Simulation summary

r²SCAN+rVV10 predicts that GaSn<sub>6</sub>Te<sub>8</sub> (gallium tin telluride) (space group #148) has a net magnetic moment of 0.0 μB/atom.